Calculated properties

Compound; Symmetry; Case; Method; Result
Mg₂Sr₃Zn₇(100) surface; C2/m, #12; 9.3-Å-thick slab; r2SCAN+SOC; density of states within about 0.2 eV of the Fermi energy 0.545 states/eV per atom
PtNiAl2; Fm-3m; (110) surface, 10.5 Å film; DFT-LDA; density of states within about 0.2 eV of the Fermi energy 0.462 states/eV per atom
RuSiY(100) surface; P4/nmm, #129; 18.7-Å-thick slab; r2SCAN+SOC; density of states within about 0.2 eV of the Fermi energy 0.697 states/eV per atom
Ag₂CaZn₂; I4/mmm, #139; -; DFT (PBEsol); "density of states within about 0.2 eV of the Fermi energy 0.442 states/eV per atom; G_VRH 18.65 GPa; Young's modulus (Voigt–Reuss–Hill average) 51.25 GPa; C11 73.75 GPa; C12 57.10 GPa; C13 65.75 GPa"
AlIn₂Ir₂NiTi₃(010) surface; Amm2, #38; 19.0-Å-thick slab; r2SCAN+rVV10; density of states within about 0.2 eV of the Fermi energy 0.557 states/eV per atom
NbSe₄Zr; P2/m, #10; -; DFT-LDA; density of states within about 0.2 eV of the Fermi energy 0.462 states/eV per atom
Zr3TiAs4; P3m1; (11-20) surface, 3.7 Å film; r2SCAN meta-GGA; density of states within about 0.2 eV of the Fermi energy 0.513 states/eV per atom
Ni₂Ru₅(101̄1) surface; R3̄m, #166; 11.4-Å-thick slab; r2SCAN meta-GGA; density of states within about 0.2 eV of the Fermi energy 1.274 states/eV per atom